{"compound": "a-InGaZnO (In:Ga:Zn = 3:2:1)", "system": "Ga atom (bonded to 4 O at 1.82 to 1.87 Å), defect-free, quenched sample 5", "method": "LAK on r2SCAN geometries", "remark": "such values missed their lab check; a learned potential made the glass", "NQCC C_Q for Ga-71 [MHz]": 12.3}
{"compound": "H₃O⁺-promoted acid hydrolysis of the Si-F bond of the halogen-etched Si model cluster Si(SiH₃)₃-F in water", "system": "4 further explicit waters, etchant at 1 mol/L, an alternative to the lowest path found, direct path with no adduct", "method": "PBE0-D3(BJ)/SMD//B3LYP-D4", "remark": "this method missed its lab check; probably too high, as the hydronium must stay beside the bond", "activation free energy at 25 °C (largest rise from the reactants or any earlier minimum) [kJ mol⁻¹]": 74.7}
{"compound": "clean monoclinic WO₃(001)", "system": "reaction InMe3 → InMe2* + Me* (dissociative adsorption), 1.08 nm² cell", "method": "RPBE//r2SCAN+rVV10", "remark": "r2SCAN+rVV10 missed its lab check on barriers; a higher saddle may lie on the way; a lower path may exist; the saddle covers only a later part of the step; the saddle covers only part of the step", "reverse barrier height Eb,rev [eV]": -0.03}
{"compound": "monoclinic zirconium(IV) oxide", "space_group": "P2₁/c", "system": "pair made of an Y-for-Zr substitution and a N-for-O substitution, charge +3, spin 1/2, on the O site with 3 Zr at a mean 2.09 Å, about C1 symmetry, nucleus: Zr with 6 O at 2.07 to 2.20 Å and 1 N at 2.42 Å, 2.42 Å from the atom with the most spin", "method": "HSE", "remark": "the isotropic part is numerically unsure by about 3 MHz; the isotropic part lacks core polarization", "smallest-magnitude principal value of the ⁹¹Zr hyperfine tensor [MHz]": 6.07, "intermediate-magnitude principal value of the ⁹¹Zr hyperfine tensor [MHz]": 6.53, "⁹¹Zr hyperfine interaction tensor eigenvalue of greatest magnitude [MHz]": 8.35}
{"compound": "the first transition state in the aqueous cleavage of the W-O bond of WO2(OH)-OWO2OH (a cluster model of WO3) by F⁻", "system": "6 further explicit waters, etchant at 1 mol/L, a path on which the metal first binds the new group; at this point: W-F forms", "method": "ωB97M-V/SMD//B3LYP-D4", "Wiberg bond index of the W–O bond to the leaving group": 0.88, "IAO net charge q(W) of the central atom [e]": 2.09, "IAO partial charge of the leaving oxygen atom [e]": -0.82, "Wiberg index of the developing W···F bond": 0.03}
{"compound": "clean (101)-oriented anatase-type TiO₂ surface", "system": "C atom (bonded to H and 3 F) of intact adsorbed CHF3, coverage 0.86 per nm²", "method": "PBEsol ΔSCF on r2SCAN+rVV10 geometries", "remark": "not checked against measurements", "C 1s XPS chemical shift with respect to C bound to H and 3 F in gas-phase CHF₃ [eV]": -1.37}
{"compound": "amorphous GaZnO_x (Ga/Zn = 1/2)", "system": "Ga atom (neighbours O at 1.80, 1.83, 1.84 and 1.88 Å; nearest metal Ga at 3.05 Å), defect-free, quenched sample 3", "method": "HSE06 ΔSCF on r2SCAN geometries", "remark": "not checked against measurements; a learned potential made the glass", "core-electron binding energy shift ΔCEBE of Ga 2p from the Ga mean in the defect-free film [eV]": 0.33}
{"compound": "reaction Ir(CH₂CHCH₂)(CO)₃* + O* → Ir(CH₂CCH₂)(CO)₃* + OH* on Ir(111) precovered with 7.4 O per nm²", "system": "1.61 nm² cell", "method": "rev-vdW-DF2", "remark": "the barrier may be far too high, as the path may not begin at the reactant's lowest pose", "breaking C-H bond distance at the TS [Å]": 1.29, "hydrogen-oxygen distance in the activated complex (bond being formed) [Å]": 1.36, "abs(ν_imag) at the TS, rigid slab [1/cm]": 1176, "net QTAIM charge on the adsorbate in the transition state [e]": -0.52, "ZPE correction to the forward barrier [eV]": -0.18}
{"compound": "red copper oxide (Cu₂O)", "space_group": "Pn3̄m", "system": "Mg-for-Cu substitution, net spin 1 μB at charge 0 and 0 μB at charge -1, in a metastable form at charge 0", "method": "DD-r2SCAN", "remark": "such values missed their lab check", "vertical PL energy, conduction band electron captured by the defect at q = 0 [eV]": 0.26, "Franck-Condon photoionization energy for electron release from charge -1 [eV]": 0.63, "vertical emission energy for radiative hole capture at charge state -1 [eV]": 1.51, "vertical photoionization energy for hole emission from charge state 0 [eV]": 1.88}
{"compound": "amorphous Ga₂O₃", "system": "O atom (bonded to 3 Ga; 3.28 Å from the defect) at an O vacancy (charge +2; the missing O was bonded to 3 Ga; nearest metals Ga at 1.8 Å, Ga at 2.5 Å, Ga at 2.5 Å, Ga at 2.5 Å and Ga at 3.1 Å)", "method": "r²SCAN", "remark": "such values missed their lab check; a learned potential made the glass; includes a lasting rearrangement of the glass", "¹⁷O QCC (C_Q) [MHz]": 5.44, "quadrupolar asymmetry parameter ηQ": 0.58}
{"compound": "a-InGaZnO (In:Ga:Zn = 10:1:1)", "system": "In atom (neighbours O at 2.15, 2.17, 2.22 and 2.43 Å; H at 1.73 Å; nearest metal Ga at 3.17 Å; 1.73 Å from the defect) at an O vacancy holding two H (charge 0; as two H on metals; the missing O was bonded to 3 In and 1 Ga; nearest metals Ga at 1.8 Å, In at 2.3 Å, In at 2.4 Å, In at 2.5 Å and In at 3.6 Å)", "method": "LAK on r2SCAN geometries", "remark": "such values missed their lab check, which had only other elements; a learned potential made the glass; includes a lasting rearrangement of the glass", "¹¹⁵In quadrupole coupling C_Q (eQV_zz/h) [MHz]": -389, "quadrupolar asymmetry parameter ηQ": 0.83}
{"compound": "zinc blende SiGe", "system": "Mn in an interstitial position, an ordered alloy, charge +1, spin 2, about C3v symmetry, nucleus: Ge with 4 Si at 2.40 to 2.46 Å and 1 Mn at 2.81 Å, 2.81 Å from the atom with the most spin, mean of 3 alike", "method": "r2SCAN on HSE06 geometries", "remark": "the isotropic part lacks core polarization", "isotropic ⁷³Ge hyperfine constant [MHz]": -2.71, "⁷³Ge dipolar hyperfine constant T (A∥ = a_iso + 2T) [MHz]": -0.77}
{"compound": "reaction Ni(tmeda)Cl2* → Ni(CH3N(CH2)CH2CH2N(CH3)CH3)Cl2* + H* on Al/Ni-terminated NiAl(110) precovered with 5.5 C2H5 per nm²", "system": "1.64 nm² cell, tmeda: tetramethylethylenediamine", "method": "RPBE//rev-vdW-DF2", "remark": "the layer has a lower arrangement that the search missed; the search may have missed a lower arrangement of the layer; the barrier may be too low, as DFT didn't follow the whole path; may be bound too weakly, as this method favours another spin", "transition-state energy referenced to the vapour-phase reactant [eV]": 3.33, "change in transition-state energy from the clean surface, with both energies relative to the gas [eV]": 1.72}
{"compound": "amorphous Ga-Zn oxide (Ga:Zn = 1:1)", "system": "O atom (neighbours Ga at 1.92 Å (which has 4 O), Ga at 1.94 Å (4 O), Ga at 2.02 Å (4 O), Zn at 2.05 Å (4 O); 3.96 Å from the defect) at an O vacancy (charge +2; the missing O was bonded to 2 Ga and 1 Zn; nearest metals Ga at 2.0 Å, Ga at 2.1 Å, Zn at 2.5 Å, Ga at 3.3 Å and Ga at 3.4 Å), 1 eV broadening, energy scale calibrated to ZnO's measured peak", "method": "r2SCAN with half a core hole", "remark": "such values missed their lab check; a learned potential made the glass", "rising-edge energy at 0.25 Mb in the O K-edge absorption spectrum [eV]": 533.21, "O K-edge XAS intensity-weighted average energy (IWAE, 528–548 eV) [eV]": 539.26, "location of the 1st of 2 maxima in the O K-edge absorption cross-section [eV]": 535.5, "photon energy of O K-edge absorption peak 2 of 2 [eV]": 538.5}
{"compound": "bond scission in adsorbed SiF₂CH₃ yielding SiFCH₃* + F* on the Si/Ti-terminated (131) plane of the C54 polymorph of TiSi₂ (Miller indices for a < b < c)", "method": "optB88-vdW//rev-vdW-DF2", "remark": "the same calculation in rev-vdW-DF2 missed its lab check; a reactant or product has no intact minimum; further bonds break past the saddle", "transition-state energy relative to the adsorbed reactant [eV]": 0.02}
{"compound": "near-interfacial H_i defect in a heterostructure of a-Al₂O₃ on bixbyite In₂O₃(001)", "system": "2.6 Å into the bixbyite In2O3 from interface 2, bonded to 1 O at charge +1, bonded to 1 Al + 1 In at charge -1", "method": "TASK", "remark": "one site in one model; shallow levels aren't counted", "stable charge state across the band gap of bixbyite In₂O₃ [e]": 1}
{"compound": "HBr on (111)-oriented diamond with a single hydrogen atom bonded to every surface carbon", "system": "coverage 1.14 per nm², intact", "method": "rev-vdW-DF2//r2SCAN+rVV10", "remark": "not checked against measurements", "binding energy to the surface (negative if bound) [eV]": -0.14}
{"compound": "4H-carborundum", "system": "pair made of H in an interstitial position and a Be-for-Si substitution, 4H polytype, charge 0, spin 1/2, on the quasi-cubic site of Si, about C1 symmetry, nucleus: Si with 4 C at 1.87 to 1.90 Å, 1.87 Å from the atom with the most spin", "method": "DD-PBE0 on HSE06 geometries", "site spin magnetisation (Voronoi-cell integration) [electrons]": 0.005}
{"compound": "gas-phase ligand exchange NiCl2 + Si(CH3)3(N(CH3)2) → Ni(N(CH3)2)Cl + SiCl(CH3)3", "method": "ωB97X-D3(BJ)", "Ni-N distance (new bond, first product) [Å]": 1.77, "Mayer bond order of the first product's new nickel–nitrogen bond": 1.07, "Hirshfeld partial charge on the Ni atom of the first product [e]": 0.34, "Si–Cl internuclear separation for the new bond in the second-listed product [Å]": 2.08, "MBO(Si–Cl) for the new bond in the second product": 1.09, "charge on the silicon centre in the second product by Hirshfeld partitioning [e]": 0.39}
{"compound": "zircon (ZrSiO₄)", "system": "oxygen divacancy, charge -1, spin 1/2, about C2 symmetry, nucleus: O with 1 Si at 1.61 Å and 2 Zr at 2.21 to 2.24 Å, 2.24 Å from the atom with the most spin, mean of 2 alike", "method": "DD-PBE0 on HSE06 geometries", "remark": "this charge is never the stable one; the sign means little, as η is near 1", "¹⁷O quadrupolar coupling constant CQ [MHz]": 2.81}
{"compound": "a Si dangling bond (backed by one Ge, one O and one Si) with As in place of the Si near the interface of HfO2/SiO2 on Si0.5Ge0.5(001) strained to Si", "system": "0.6 Å into the Si0.5Ge0.5 from interface 1, the upper (001) face of Si0.5Ge0.5 against SiO2", "method": "HSE", "remark": "one site in one model; one charge is only metastable; this method missed its lab check", "thermodynamic charge-state transition energy (0/-1) from the valence band top of Si₀.₅Ge₀.₅ [eV]": 1.01, "thermodynamic charge-state transition energy (0/-2) from the valence band top of Si₀.₅Ge₀.₅ [eV]": 0.87}
{"compound": "initially bare amorphous-phase InGaZnO₄ with 7.7 × 10¹⁴ S atoms/cm² incorporated in place of O", "system": "1.16 nm² cell", "method": "r2SCAN+rVV10", "remark": "a rebuilt layer, which a real surface needn't reach; one patch of a glass that a learned potential made; the slab may be too thin", "initial-state mean Bader charge of the surface gallium atoms that go on to bond 1 added S [e]": 1.91, "mean atoms-in-molecules (AIM) Bader charge after the modification for surface Ga having 1 added S in its coordination shell [e]": 1.77, "average backbond length to O before the modification for surface Ga bound to 1 of the added S (intact backbonds only) [Å]": 1.868, "mean bond distance from surface Ga carrying 1 added S to its back-bonded O neighbors, intact bonds, after modification [Å]": 1.885}
{"compound": "*CH₂CHCH(CH₂)O + *O → *CH₂CCH(CH₂)O + *OH on Rh(100)", "method": "r2SCAN+rVV10//rev-vdW-DF2", "remark": "the same calculation in rev-vdW-DF2 missed its lab check", "E_act vs. separately adsorbed reactants [eV]": 1.38}
{"compound": "single Cl-for-O substitution in an amorphous oxide with cation composition In:Ga:Zn = 1:1:4", "method": "r²SCAN", "remark": "a learned potential made the glass; not checked against measurements; a lower hop is often missed; one hop doesn't show how mobile it is", "SD of the lowest hop barrier over sites, Cl hopping at charge +1 [eV]": 0.43}
{"compound": "InGaZnO₄ (R3m) with [W_Zn] = 4.9×10²⁰ cm⁻³ (4% of all Zn sites)", "system": "crystal with Ga and Zn in separate layers, periodic array of neutral dopants, at the undoped r2SCAN lattice, a competing form, site symmetry m", "method": "r²SCAN", "remark": "not checked against measurements", "total-energy difference from the preferred dopant configuration with site point group 3m [eV]": 0.76, "average distance from W to its nearest neighbors [Å]": 1.980, "min. NN distance of W [Å]": 1.817, "d_max(W–NN) [Å]": 2.182, "W displacement from the substitutional site [Å]": 0.19}
{"compound": "reaction MoH2Cp2(g) + 26/3 O3(g) → Mo(s) + 10 CO2(g) + 6 H2O(g)", "method": "optB88-vdW//rev-vdW-DF2", "remark": "this method missed its lab check, putting depositions too far uphill", "reaction energy (electronic) [eV]": -66.89, "ΔrG at 200 °C, pi = 1 bar for every gas [eV]": -70.57, "ΔrG at 300 °C, pi = 1 bar for every gas [eV]": -71.46, "ΔrG at 400 °C, pi = 1 bar for every gas [eV]": -72.33}
{"compound": "amorphous InGaO_x (In/Ga = 1/1)", "system": "O atom (bonded to 3 In and 1 Ga; to 2 In and 1 Ga without the defect; 3.77 Å from the defect) at an O vacancy holding one H (charge +1; as H on metal; the missing O was bonded to 3 In and 1 Ga; nearest metals In at 2.0 Å, In at 2.1 Å, Ga at 2.4 Å, In at 2.6 Å and In at 3.8 Å)", "method": "r²SCAN", "remark": "not checked against measurements; a learned potential made the glass; without the cell's charged background, about 0.2 eV higher per unit of positive charge; with the core hole its sign may differ", "initial-state ΔBE(O 1s) vs. the O mean in the defect-free film [eV]": 0.26, "initial-state ΔBE(O 1s) vs. the same atom without the defect [eV]": 0.29}
{"compound": "α-quartz silicon(IV) oxide", "system": "pair made of a Zr-for-Si substitution and a S-for-O substitution, charge -1, spin 1/2, about C1 symmetry, nucleus: O with 2 Si at 1.62 Å, 3.3 Å from the atom with the most spin", "method": "r2SCAN on HSE06 geometries", "remark": "in a test radical the isotropic part was over 25% off the all-electron value", "isotropic hyperfine parameter a for ¹⁷O [MHz]": -13.2, "anisotropic ¹⁷O hyperfine coupling constant b (A∥ = a + 2b) [MHz]": -0.69}
{"compound": "aqueous PAA/HF oxidation of the Si-H bond, with Si(SiH₃)(OH)₂-H as a cluster model of silicon", "system": "3 further explicit waters, etchant at 1 mol/L, its parts already together, multistep oxidation", "method": "r2SCAN-D4/SMD//B3LYP-D4", "remark": "this method missed its lab check; the change with temperature is unreliable", "log10(k_Eyring/s⁻¹) per bond at 80 °C with 1 mol/L pre-associated etchant": 4.0}
{"compound": "the aqueous cleavage of the Si-N bond of Si(OH)2F-NHSiH3 (a cluster model of silicon nitride) by HF2⁻ with NH4⁺", "system": "3 further explicit waters, etchant at 1 mol/L, its parts already together, associative path", "method": "ωB97M-V/SMD//B3LYP-D4", "remark": "this method missed its lab check", "relative electronic energy of the pre-reactive complex (separated reactants set to zero) [kJ mol⁻¹]": -42.6, "electronic energy of TS1 (Si–F bond formation) relative to the isolated reactants [kJ mol⁻¹]": -35.5, "Eel(INT1, adduct) − Eel(separated reactants) [kJ mol⁻¹]": -63.5, "relative electronic energy of TS2 (H transfer, separated reactants as zero) [kJ mol⁻¹]": -48.6, "relative electronic energy of the second intermediate (adduct, separated reactants set to zero) [kJ mol⁻¹]": -83.8, "E_elec(TS3, Si–N cleavage) − ΣE_elec(isolated reactants) [kJ mol⁻¹]": -76.3}
{"compound": "rock salt magnesium monoxide", "system": "C-for-O substitution, net spin 1 μB at charge +3 and 2 μB at charge +2, in a metastable form at charge +2", "method": "r²SCAN", "remark": "it has rearranged away from the named sites; one charge is never the lowest (negative U); a lower electronic state was found; such values missed their lab check", "luminescence band width at 0 K for capture of an electron by the defect with charge +3 [eV]": 0.63, "luminescence band width at 0 K for capture of a hole by the defect with charge +2 [eV]": 0.64}
{"compound": "O vacancy near the a-HfO₂/monolayer-WS₂ interface", "system": "4.3 Å into the amorphous HfO2 from interface 2, at a site bonded to 4 Hf", "method": "HISS", "remark": "one site in one model; one charge is only metastable; the same calculation in HSE06 missed its lab check", "E(+1/0) − Ev, 1L-WS₂ [eV]": 2.80}